{"formula": "N2H4 adsorbed on Ir(211) precovered with 12.8 F per nm²", "case": "1.09 nm² cell", "xc": "optB88-vdW//rev-vdW-DF2", "remark": "the same calculation in rev-vdW-DF2 missed its lab check on clean surfaces; the layer rearranges into a higher form than its reference, and a lower one may exist", "chemisorption or physisorption energy (negative if bound) [eV]": -3.58, "change in adsorbate binding energy from the clean surface (positive = weakened, negative = strengthened) [eV]": -1.57}